Computed values

* CdI2-type tin(IV) selenide, +0.75% equibiaxial strain in (101̄0): rev-vdW-DF2 (remark: doubtful: the gap is so narrow that the bands may be inverted) average electron effective mass 0.27 m₀; vs experiment: unstrained SnSe2 (trigonal, P-3m1): electron mass 0.4 m_e